{"compound": "Ga₂PtLa", "system": "(001)-cut slab, about 9 Å thick (on the ordered crystal's own axes), with Al for the outermost Ga", "method": "DFT (PBEsol)", "work function [eV]": 4.0}
{"compound": "TiSn2", "space_group": "Fddd", "method": "DFT (r2SCAN)", "density of states within about 0.4 eV of the Fermi level [states/eV per atom]": 0.653}
{"compound": "AlGa₃Sc₂N₆", "space_group": "Cmmm", "system": "(010) facet, 6.4 Å film", "method": "TM", "remark": "doubtful: it includes the strain energy of another functional's geometry", "surface energy [J/m2]": 1.1}
{"compound": "WV₄", "space_group": "R3̄m", "method": "DFT (r2SCAN)", "lattice constant a [Å]": 4.276, "lattice constant c [Å]": 13.05, "density [g/cm³]": 9.341, "mean distance to the nearest neighbour [Å]": 2.583, "shortest distance between two atoms [Å]": 2.583}
{"compound": "Pb₃Mg₂S₃Se₂", "space_group": "C2/m", "system": "Br dopant on a S site (next to 3 Mg and 3 Pb), 1 in 9", "method": "hybrid DFT (HSE06)", "calculated widest gap near the Fermi level [eV]": 0.790, "calculated gap between filled and empty levels [eV]": 0.000}
{"compound": "Pt₂La₃Ge₄", "space_group": "C2/m", "system": "(010) facet, 8.7 Å film", "method": "DFT (r2SCAN)", "surface energy [J/m2]": 1.2}
{"compound": "Al₃NiRh₂Zr₂Hf", "space_group": "Amm2", "system": "(010) facet, 18.2 Å film", "method": "hybrid DFT (HSE06)", "calculated band gap [eV]": 0.0}
{"compound": "InSnRbCl₆", "space_group": "P312", "method": "DFT (PBEsol)", "volume [Å³/atom]": 33}
{"compound": "Ca5RhPd4", "space_group": "P4/mmm", "method": "rev-vdW-DF2", "density of states within about 0.2 eV of the Fermi level [states/eV per atom]": 0.388}
{"compound": "La2AgCu3Al4", "space_group": "P-4m2", "method": "hybrid DFT (HSE06)", "density of states within about 0.4 eV of the Fermi level [states/eV per atom]": 0.514}
{"compound": "PbSe₃", "space_group": "Pnma", "system": "neutral Se monovacancy (2-fold site), 32-atom cell, Pb-rich", "method": "hybrid DFT (HSE06)", "remark": "doubtful: it includes the strain energy of another functional's geometry", "defect formation energy [eV]": 0.7}
{"compound": "ordered Si₀.₅Ge₀.₅S", "space_group": "C2", "method": "rev-vdW-DF2", "volume [Å³/atom]": 25}